Task: estimate the transition-state theory on rev-vdW-DF2//r2SCAN+rVV10 result for the reaction Mo(NMe2)3* + H2 → MoH(NMe2)2* + HNMe2 on amorphous Si3N4 with 4.3 NH2 and 4.3 NH per nm², carrying the product of N-H* + Mo(NMe2)4 → N-Mo(NMe2)3* + HNMe2 (surface cell area 1.16 nm², p = 10 Pa) (remark: not checked against measurements; a structure isn't fully relaxed; its edge-sharing tetrahedra may be unusually reactive; one patch of a glass that a learned potential made; the reference surface relaxed to a lower form; the slab has a lower form).
Answer: log10 of the net rate per site in s⁻¹ at 150 °C, ignoring competing reactions -9.9, log10 of the net rate per site in s⁻¹ at 250 °C, ignoring competing reactions -7.5, log10 of the net rate per site in s⁻¹ at 350 °C, ignoring competing reactions -6.0 and log10 of the net rate per site in s⁻¹ at 450 °C, ignoring competing reactions -4.8

Task: estimate the transition-state theory on rev-vdW-DF2//r2SCAN+rVV10 result for the reaction CH3O3S* + H2 → MeSO3H + H* at a full inhibitor layer of methanesulfonic acid (bound by MeSO3H → CH3SO3* + ½ H2; 5.7 per nm²) on clean Ru(0001) surface (surface cell area 1.57 nm², p = 10 Pa) (remark: r2SCAN+rVV10 missed its lab check on layers' densities and losses; a higher saddle may lie on the way; the loss may only thin the layer; the reference surface relaxed to a lower form).
Answer: log10 of the net rate per site in s⁻¹ at 150 °C, ignoring competing reactions -11.4, log10 of the net rate per site in s⁻¹ at 250 °C, ignoring competing reactions -7.5, log10 of the net rate per site in s⁻¹ at 350 °C, ignoring competing reactions -4.9 and log10 of the net rate per site in s⁻¹ at 450 °C, ignoring competing reactions -3.2